DFT results

diamond cubic Si in Fd-3m, C on Si's site next to Zn on Si's site, charge -2, C3v symmetry by r2SCAN -> mean bond length d_C–Si from the defect C to its 3 nearest Si atoms (64-atom host supercell, 1×1×1 k-mesh) 1.946 angstrom, total spin magnetic moment 0 μ_B
amorphous In-Ga-Zn-O (In:Ga:Zn = 4:2:3), In atom (neighbours O at 2.11, 2.17, 2.19, 2.26 and 2.35 Å; H at 1.83 Å; nearest metal In at 3.03 Å; 1.83 Å from the defect) at an O vacancy holding one H (charge +1; as H on metal; the missing O was bonded to 3 In; nearest metals In at 2.0 Å, In at 2.5 Å, Zn at 2.8 Å, In at 2.9 Å and In at 3.3 Å) by LAK on r²SCAN geometries (remark: such values missed their lab check, which had only other elements; a learned potential made the glass) -> ¹¹⁵In quadrupolar coupling constant C_Q 168 MHz, asymmetry parameter of the nuclear quadrupole interaction 0.22
a vacancy of As in free-standing monolayer arsenene (buckled honeycomb) by HSE06 (remark: depends on the cell's size; not checked against measurements) -> uncharged defect formation energy with solid arsenic as the reservoir 2.17 eV, formation energy when neutral (with As from the monolayer itself) 2.15 eV
gas-phase dissociative electron attachment e⁻ + Ga(MeCp) → Ga⁻ + MeCp by r²SCAN-D4//ωB97X-D3(BJ) (remark: not checked against measurements; an atom's spin-orbit lowering may be too small) -> thermodynamic threshold energy at 0 K 3.04 eV
adsorbed C2H2 on Cu(111) by rev-vdW-DF2 -> adsorption zero-point energy difference, adsorbed minus free state 0.06 eV, q_ads (Bader) -0.64 e, ΔΦ upon adsorption (1 adsorbate per 0.9 nm²) -0.46 eV, highest harmonic vibrational frequency of the adsorbate 2990 cm^-1
OH-terminated amorphous SiO2 (4.1 OH nm⁻²), reaction O-H* + Ru(PhEt)(Et-chd) → O-Ru(PhEt)(Et-chd·H)* (Ru(PhEt)(Et-chd) = (1-ethyl-1,4-cyclohexadiene)(ethylbenzene)ruthenium) at a full inhibitor layer of acetic acid (bound by AcOH + OH* → C2H3O2* + H2O; 3.4 per nm²), surface cell area 1.45 nm² by optB88-vdW//r²SCAN+rVV10 (remark: not checked against measurements; a spectator ligand has slipped on or left its metal; one patch of a glass that a learned potential made; the slab has a lower form) -> reaction energy with the products still adsorbed, referenced to the separated reactants 0.85 eV
aqueous equilibrium [Zr(H2O)8]⁴⁺ ⇌ [Zr(OH)(H2O)6]³⁺ + H2O + H⁺ by PBE0-D3(BJ)/SMD//B3LYP-D4 with 12 explicit outer waters (remark: the same calculation in ωB97M-V/SMD missed its lab check; the method's mean absolute error on like measurements is 2.2 log units; a structure keeps a stray imaginary mode) -> dissociation constant (pKa, 25 °C) -4.3
formation of [MoO2(C2H3O3)(OH)(H2O)] and H2O from [MoO2(OH)2(H2O)] and C2H4O3 in aqueous solution, ligand, in any protonation state: glycolate by PBE0-D3(BJ)/SMD//B3LYP-D4 with 12 explicit outer waters (remark: not checked against measurements, and ωB97M-V/SMD's mean absolute error on binding constants is 1.8 log units) -> log K value for the reaction at 25 °C 5.9